Calculated properties

Q: What does r2SCAN+rVV10 give for wurtzite ZnO with Ca on 25% of the cation sites ((0001) film at -3% biaxial strain, one quasi-random Zn36Ca12O48 cell)?
A: The mean in-plane stress (tensile positive) is -4.3 GPa.